amorphous-Al2O3/bixbyite-In2O3(001) stack, Al atom (bonded to 5 O at 1.74 to 2.03 Å; 3.8 Å from the defect's centre; 1.4 Å into the amorphous Al2O3 from the interface) at an O vacancy with 2 N in place of 2 O beside it (charge +4; 0.9 Å into the amorphous Al2O3 from the interface) in a stack by PBEsol ΔSCF on HSE06 geometries (remark: atoms' shifts narrowly missed their lab check; one small model of the interface; includes a wider rearrangement of the stack; atoms move off their sites; the frozen core made Al's shifts 12% off in test molecules) -> defect-induced shift in the Al 2p binding energy of the same atom 1.17 eV, initial-state term of ΔEB(Al 2p) relative to the same atom in the defect-free model 1.22 eV, final-state (screening) contribution to the Al 2p binding energy shift relative to the same atom in the defect-free structure -0.05 eV
Hf adatom on Ir(111) by transition-state theory on RPBE with r2SCAN+rVV10's prefactor (remark: the same calculation in r2SCAN+rVV10 missed its lab check on barriers) -> jump rate per path along the easiest diffusion direction at 25 °C 120000 s⁻¹, jump rate per path along the easiest diffusion direction at 100 °C 3.3e+06 s⁻¹, jump rate per path along the easiest diffusion direction at 250 °C 1.5e+08 s⁻¹, jump rate per path along the easiest diffusion direction at 400 °C 1.3e+09 s⁻¹
bare Ru(0001), surface Ru atom (bonded to 9 Ru, and to 2 C and Ni of the adsorbate; 0.1 Å above the adsorbate-free surface's top heavy atom) beside intact adsorbed NiCp2, coverage 0.99 per nm² by RPBE ΔSCF on r2SCAN+rVV10 geometries (remark: its lab check passed, but had no case like this; partly dissociated, with a bond stretched by over 18%) -> Ru 3d5/2 core-level binding energy relative to EF (calibrated against one experimental peak) 279.80 eV, ΔBE(Ru 3d5/2) vs. the substrate peak -0.20 eV
cubic Y2O3, complex of Ca replacing Y and N replacing O, ground-state structure at each charge state q by r²SCAN (remark: the supercell may bias an open shell's anisotropy; not checked against measurements) -> P_min (q = +2, EF at VBM), lowest principal value of the elastic dipole tensor Pij (P > 0 for expansion) 2.9 eV, middle of the three eigenvalues of the elastic dipole P, charge state q = +2, Fermi level pinned at the VBM, P > 0 for expansion 9.1 eV, elastic dipole tensor, max. principal value (q = +2, EF at VBM, > 0 for expansion) 11.3 eV
Ti2AlN [No. 194], MAX phase, shear system (10-10)[-12-10], all other stress components held at zero by GGA-PBEsol -> true shear stress τ at γ = 1.4% 1.79 GPa, true shear stress τ at γ = 3.5% 4.43 GPa, true shear stress τ at γ = 7% 8.51 GPa, true shear stress τ at γ = 10.5% 12.2 GPa, true shear stress τ at γ = 14% 15.7 GPa, true shear stress τ at γ = 17.5% 18.8 GPa
gaseous RhH(C2H4)(acac)Br, acac: acetylacetonate by ωB97X-D3(BJ) -> dipole moment μ 6.05 D
hcp Co [No. 194], In–vacancy pair, in the lowest-energy configuration along its migration path by GGA-PBEsol (remark: a rival form or path lies close; the same calculation in RPBE missed its lab check) -> lowest principal elastic dipole moment (positive sign: defect expands the lattice) 3.7 eV, intermediate eigenvalue of the elastic dipole tensor (positive for lattice expansion) 6.4 eV, highest principal component of the elastic dipole tensor, P_max (positive for expansion of the host) 10.3 eV
binding of neutral C4H6O6 to [WO(OH)3(H2O)2] in water yielding [WO(C4H4O6)(OH)(H2O)] and 3 H2O, ligand, in any protonation state: L-tartrate by LC-ωPBE-D3(BJ)/SMD//B3LYP-D4 with no outer waters (remark: not checked against measurements, and ωB97M-V/SMD's mean absolute error on binding constants is 9.3 log units) -> log10(Keq) at T = 25 °C 6.8
Pt [No. 225], [010] step on the (100) surface, non-reconstructed (301) vicinal slab, 1 ML step height, 5.9 Å terrace width by GGA-PBEsol (remark: the same calculation in r2SCAN+rVV10 missed its lab check) -> step energy per repeat unit along the edge 287 meV, formation energy per unit length of step edge 73.2 meV/Å
TaC [No. 225], Be in an interstitial position by optB86b-vdW on r2SCAN geometries (remark: not checked against measurements) -> Be defect formation energy (reference: elemental bulk Be) 3.48 eV
SiHMe3 adsorbed on fluorinated bixbyite In2O3(111), with 3.4 bridging F per nm², non-dissociative adsorption, θ = 0.56 nm⁻² by RPBE-D3//r2SCAN+rVV10 (remark: not checked against measurements; at best metastable, as a reacted form is lower in r2SCAN+rVV10) -> Ead (negative values indicate attraction to the surface) -0.70 eV
theta-Al2O3 [C2/m], N on O's site next to a vacancy of Al, charge +1, spin 1/2, on the Al site with 4 O at a mean 1.77 Å and the O site with 3 Al at a mean 1.83 Å, about C1 symmetry, nucleus: Al with 6 O at 1.83 to 2.07 Å, 3.12 Å from the atom with the most spin by r2SCAN on HSE06 geometries (remark: the isotropic part lacks core polarization) -> ²⁷Al Fermi contact coupling A_iso 18.4 MHz, ²⁷Al dipolar hyperfine coupling b (A∥ = a_iso + 2b) 2.48 MHz
HfO2 [Pca21], F on O's site next to N on O's site, charge +1, spin 1/2, on the O site with 3 Hf at a mean 2.10 Å and the O site with 3 Hf at a mean 2.10 Å, about C1 symmetry, nucleus: Hf with 6 O at 2.03 to 2.28 Å and 1 N at 2.20 Å, 2.2 Å from the atom with the most spin by DD-PBE0 on HSE06 geometries (remark: the electron may be partly the host's own) -> Voronoi spin population of the atom -0.006 electrons
CuAu-I ordered InGaAs2 [P-4m2], Nb on Ga's site, an ordered alloy, in its lowest form at each charge by HSE (remark: not checked against measurements) -> relaxation volume of the defect with charge 0 7.6 Å3, dE_f/dε for biaxial strain in the (001) plane, tension positive, q = 0 -46 meV/%, strain coefficient of the formation energy under uniaxial tensile stress along [100] of the tetragonal cell, charge 0 -23 meV/%
amorphous ternary oxide containing gallium and zinc in a mole ratio of 2 to 1, O atom (bonded to 2 Ga at 1.78 to 1.81 Å), pristine, quenched model 4 by r²SCAN (remark: such values missed their lab check; a learned potential made the glass) -> NQCC C_Q for ¹⁷O -4.66 MHz, electric-field-gradient (EFG) asymmetry η 0.79
rhombohedral MoS2, Be replacing Mo by HSE (remark: a lower state may be missing) -> zero-phonon line energy E_ZPL for capture of a hole by the defect with charge -2 0.75 eV, lattice relaxation energy for hole capture by the -2 charge state 0.01 eV, emission peak energy for radiative hole capture in charge state -2 0.74 eV, full width at half maximum of the emission band at 300 K for hole capture at charge -2 0.05 eV